When Sc2Fe2CSn2 [C2/m] is calculated with r2SCAN, the smallest interatomic separation is 1.972 Å.
When Al-site vanadium in elpasolite Rb2NaAlF6 (on 1 of 4 sublattice sites) is calculated with BLYP, the M_tot per cell is 2 μB and the largest single-site spin moment (m_max) is 1.798 μB.
When a rhombohedral ZnMoF6(11-20) slab [R-3] (film 10.4 angstroms in thickness) is calculated with r2SCAN, the E_vac − E_CBM is 6.11 eV.
When orthorhombic V2TiMoO8 [Immm] is calculated with LDA (remark: doubtful: it includes the strain energy of another functional's geometry), the E_f is -2.85 eV per atom.
We ran HSE06 on monoclinic Ga2Al2AsSb3 [Cm] and found that its smallest interatomic separation is 2.474 Å.
In experiments on ZnSnO3 (R3c), the band gap is 3.4 eV. When LiNbO3-type zinc metastannate [R3c] is calculated with DD-RSH-CAM, the theoretical VBM–CBM gap is 4.19 eV.
When a trigonal La2LuScO6(11-20) slab [P3m1] (film 5.6 angstroms in thickness) is calculated with SevenNet-l3i5+D3(BJ) (machine-learned potential), the surface energy per unit area is 1.25 J/m^2.
We ran vdW-DF-cx on monoclinic La3Pt4Zn3Cd [Cm] (remark: doubtful: it includes the strain energy of another functional's geometry) and found that its energy relative to the composition-weighted average of La3Pt4Zn4 and La3Pt4Cd4 in their Immm forms is 3.935 meV atom⁻¹.
When a FeB-type zirconium monogermanide(110) slab (film 6.8 angstroms in thickness) is calculated with r2SCAN+D3(BJ), the surface energy per unit area is 1.83 J/m^2.
When Nb2Ni [I4/mcm] is calculated with r2SCAN, the theoretical VBM–CBM gap is 0.00 eV.
When hexagonal Y2Zn6Ge3 [P-62m] is calculated with PBEsol, the c33 is 168.2 GPa, the c44 is 56.26 GPa, the ν_VRH is 0.246, the speed of sound (longitudinal, polycrystalline) is 4.895 km/s, the isotropic aggregate VS is 2.839 km/s and the θD from elastic constants is 362.1 K.
We ran r2SCAN on a neutral Pt monovacancy (site 3 of 5) in tetragonal FePt12In3 [P4/mmm] (32-atom supercell) and found that its D(E) averaged from about 0.4 eV below to about 0.4 eV above EF is 0.638 states/eV per atom, its degree of spin polarisation around EF is 2.81 %, its M_tot per cell is 9.83 μB and its largest single-site spin moment (m_max) is 3.619 μB.
We ran r2SCAN on Zn-site Ga (site 3 of 6) in monoclinic MgZn6O7 [Cm] (on 1 of 18 sublattice sites) and found that its unit-cell edge length a is 14.05 Å, its lattice parameter b is 3.229 Å, its cell parameter along the c axis is 7.897 Å, its mean dopant-site bond length (CN = 4) is 1.875 Å and its change in average atomic volume is 0.563 %.
We ran PBEsol on the (100) surface of InAlS2 [C2] (20.0 Å film) and found that its surface energy per unit area is 0.08 J/m^2.
We ran HSE06 on an orthorhombic RbAuSe(100) slab [Cmcm] (film 10.1 angstroms in thickness) and found that its mean nearest-neighbour (NN) spacing is 2.772 Å, its slab thickness between the outermost nuclei is 6.965 Å and its smallest interatomic separation is 2.431 Å.
We ran r2SCAN on La substituting for Ba (next to 3 Ba, 12 Mg and 1 Sr) in Ba3SrMg8 [P3m1] (1 in 9) and found that its D(E) averaged from about 0.4 eV below to about 0.4 eV above EF is 0.772 states/eV per atom.